Formula & Space group & Theory & Result \\
\hline
GaAu$_{3}$Y$_{2}$ & No. 25 & r2SCAN & plasma energy ħω_p 4.19 eV; √⟨v_F²⟩ 5.52 ×10⁵ m/s; ρ$_{0λ}$ product 16.8 ×10⁻¹⁶ Ω m²; smallest principal plasma frequency 3.59 eV; maximum plasma energy ħω_p 4.80 eV; product of bulk resistivity and mean free path (ρ$_{0λ}$) along the optimal axis 13.1 ×10⁻¹⁶ Ω m² \\
Mg3ZrCu4 & R-3m & r2SCAN & plasma energy ħω_p 4.45 eV; √⟨v_F²⟩ 5.32 ×10⁵ m/s; ρ$_{0λ}$ product 15.0 ×10⁻¹⁶ Ω m²; smallest principal plasma frequency 3.99 eV; maximum plasma energy ħω_p 5.25 eV; product of bulk resistivity and mean free path (ρ$_{0λ}$) along the optimal axis 11.2 ×10⁻¹⁶ Ω m² \\
TlMg$_{2}$ & No. 189 & r2SCAN & plasma energy ħω_p 5.21 eV; √⟨v_F²⟩ 8.42 ×10⁵ m/s; ρ$_{0λ}$ product 16.6 ×10⁻¹⁶ Ω m²; smallest principal plasma frequency 4.19 eV; maximum plasma energy ħω_p 6.81 eV; product of bulk resistivity and mean free path (ρ$_{0λ}$) along the optimal axis 11.1 ×10⁻¹⁶ Ω m² \\
CuNiV$_{2}$ & No. 123 & r2SCAN & plasma energy ħω_p 4.17 eV; √⟨v_F²⟩ 3.10 ×10⁵ m/s; ρ$_{0λ}$ product 9.65 ×10⁻¹⁶ Ω m²; smallest principal plasma frequency 3.89 eV; maximum plasma energy ħω_p 4.30 eV; product of bulk resistivity and mean free path (ρ$_{0λ}$) along the optimal axis 8.76 ×10⁻¹⁶ Ω m² \\
PtNi$_{3}$Ca$_{2}$Si$_{4}$ & No. 115 & r2SCAN & plasma energy ħω_p 4.58 eV; √⟨v_F²⟩ 5.22 ×10⁵ m/s; ρ$_{0λ}$ product 12.5 ×10⁻¹⁶ Ω m²; smallest principal plasma frequency 2.36 eV; maximum plasma energy ħω_p 5.35 eV; product of bulk resistivity and mean free path (ρ$_{0λ}$) along the optimal axis 9.09 ×10⁻¹⁶ Ω m² \\
SnY$_{4}$SeS$_{2}$ & No. 10 & r2SCAN & plasma energy ħω_p 3.39 eV; √⟨v_F²⟩ 5.62 ×10⁵ m/s; ρ$_{0λ}$ product 25.1 ×10⁻¹⁶ Ω m²; smallest principal plasma frequency 3.10 eV; maximum plasma energy ħω_p 3.61 eV; product of bulk resistivity and mean free path (ρ$_{0λ}$) along the optimal axis 22.5 ×10⁻¹⁶ Ω m² \\
Al$_{6}$GaAg$_{3}$ & No. 164 & r2SCAN & plasma energy ħω_p 7.63 eV; √⟨v_F²⟩ 10.9 ×10⁵ m/s; ρ$_{0λ}$ product 9.90 ×10⁻¹⁶ Ω m²; smallest principal plasma frequency 6.35 eV; maximum plasma energy ħω_p 8.20 eV; product of bulk resistivity and mean free path (ρ$_{0λ}$) along the optimal axis 8.77 ×10⁻¹⁶ Ω m² \\
Pt$_{3}$La$_{3}$Ge & No. 12 & r2SCAN & plasma energy ħω_p 2.67 eV; √⟨v_F²⟩ 2.98 ×10⁵ m/s; ρ$_{0λ}$ product 22.1 ×10⁻¹⁶ Ω m²; smallest principal plasma frequency 2.22 eV; maximum plasma energy ħω_p 2.96 eV; product of bulk resistivity and mean free path (ρ$_{0λ}$) along the optimal axis 17.7 ×10⁻¹⁶ Ω m² \\
YMgPt2Ge2 & P-3m1 & r2SCAN & plasma energy ħω_p 5.47 eV; √⟨v_F²⟩ 7.43 ×10⁵ m/s; ρ$_{0λ}$ product 12.7 ×10⁻¹⁶ Ω m²; smallest principal plasma frequency 4.11 eV; maximum plasma energy ħω_p 6.04 eV; product of bulk resistivity and mean free path (ρ$_{0λ}$) along the optimal axis 10.8 ×10⁻¹⁶ Ω m² \\
Pd2AuAl2 & P4/mbm & r2SCAN & plasma energy ħω_p 5.95 eV; √⟨v_F²⟩ 8.56 ×10⁵ m/s; ρ$_{0λ}$ product 13.2 ×10⁻¹⁶ Ω m²; smallest principal plasma frequency 5.75 eV; maximum plasma energy ħω_p 6.34 eV; product of bulk resistivity and mean free path (ρ$_{0λ}$) along the optimal axis 9.42 ×10⁻¹⁶ Ω m² \\
VIr3 & Pm-3m & r2SCAN & plasma energy ħω_p 5.55 eV; √⟨v_F²⟩ 6.14 ×10⁵ m/s; ρ$_{0λ}$ product 10.7 ×10⁻¹⁶ Ω m² \\
InYLa$_{2}$N & No. 123 & r²SCAN+rVV10 & plasma energy ħω_p 3.05 eV; √⟨v_F²⟩ 4.60 ×10⁵ m/s; ρ$_{0λ}$ product 24.5 ×10⁻¹⁶ Ω m²; smallest principal plasma frequency 3.04 eV; maximum plasma energy ħω_p 3.05 eV; product of bulk resistivity and mean free path (ρ$_{0λ}$) along the optimal axis 24.2 ×10⁻¹⁶ Ω m² \\